Simulation summary

When gaseous AlClBr2 (name: dibromochloroaluminium) is calculated with binary-encounter-Bethe (BEB) theory on Hartree-Fock orbitals with an ωB97M-V threshold (remark: this method missed its lab check), the peak total electron-impact ionization cross section is 13.0 Å².